Simulation summary

tetragonal sodium actinium lead selenide NaAcPb2Se4 in I4/mmm, No. 139 by DFT (r2SCAN) -> frequency of the lowest Γ-point optical mode (negative values denote imaginary frequencies) 20.53 cm^-1
tetragonal Zr$_{2}$CuGe (zirconium copper germanide) in P4/mmm, cell parameters taken from Ti$_{2}$CuGe by MACE-MPA-0 (machine-learned potential) -> frequency of the lowest Γ-point optical mode (negative values denote imaginary frequencies) 127.1 cm^-1
rhombohedral RbSr$_{2}$O$_{6}$At in R$\bar{3}$ by PET-MAD-S 1.6 (machine-learned potential) -> mean atomic volume 18 Å³/atom
tetragonal Zr$_{4}$Hf$_{3}$TiGe$_{4}$ (zirconium hafnium titanium germanide) in I$\bar{4}$2m, cell parameters taken from Zr$_{4}$TiNb$_{3}$Ge$_{4}$ by DFT (PBEsol) -> D(E) averaged from about 0.4 eV below to about 0.4 eV above E$_{F}$ 0.671 states/eV per atom
trigonal Mg$_{2}$Hg$_{2}$SSe$_{3}$ in P3m1 by MACE-MPA-0 (machine-learned potential) -> elastic constant C$_{44}$ 13.65 GPa, Hill-averaged Poisson ratio 0.345, longitudinal acoustic velocity (polycrystalline average) 3.495 km s⁻¹, transverse acoustic velocity v$_{T}$ in polycrystalline form 1.700 km s⁻¹, Debye temperature Θ$_{D}$ from the average sound velocity 187.1 K
monoclinic KInSiGeO$_{6}$ in C2 by hybrid DFT (HSE06) -> calculated energy gap 4.9 eV
Nb2W2O11 in R-3m by MACE-MPA-0+D3(BJ) (machine-learned potential) (remark: without LO-TO splitting) -> highest-frequency Γ mode without LO–TO splitting 977 cm^-1
tetragonal Cu$_{3}$ZnAl$_{2}$ intermetallic in P4/mmm by HISS (remark: without LO-TO splitting) -> highest-frequency Γ mode without LO–TO splitting 318 cm^-1
monoclinic MgCu$_{2}$SiOTe$_{3}$ in Cm by DFT (r2SCAN) -> mean atomic volume 23 Å³/atom
trigonal NaLiCdO$_{2}$ (sodium lithium cadmium oxide) in P3m1 by DFT (PBEsol) (remark: doubtful) -> average high-frequency dielectric constant 4.504, polarization-averaged long-wavelength refractive index 2.122
tetragonal Ba1 Cl1 O2 Y1 in P4mm, No. 99 by DFT (PBEsol) (remark: doubtful: two programs disagree under PBEsol) -> directional harmonic mean hole mass ⟨1/m$_{h}$*⟩⁻¹ 5.680 m_e
Ga4AlPAs4 in R3m, -1.5% biaxial strain in the (0001) plane by hybrid DFT (HSE06) -> calculated energy gap 1.7 eV
tetragonal Pt$_{2}$Cu$_{5}$Ni intermetallic in I4/mmm, (100) biaxial strain, ε = +1% by DFT (PBEsol) -> frequency of the lowest Γ-point optical mode (negative values denote imaginary frequencies) 62.03 cm^-1
monoclinic MgZn$_{3}$SeTe$_{2}$S in Pm by hybrid DFT (HSE06) -> calculated direct band gap 1.300 eV, directional harmonic mean hole mass ⟨1/m$_{h}$*⟩⁻¹ 0.319 m_e
orthorhombic Hf$_{6}$CuAg$_{5}$ intermetallic in Cmm2 by PET-OMat-S (machine-learned potential) -> frequency of the lowest Γ-point optical mode (negative values denote imaginary frequencies) 55.66 cm^-1
hexagonal SiO$_{2}$ in P6$_{3}$22, uniaxially strained by +2.4% along [0001], zero transverse strain by non-SCC DFTB (tight binding) -> frequency of the lowest Γ-point optical mode (negative values denote imaginary frequencies) 43.70 cm^-1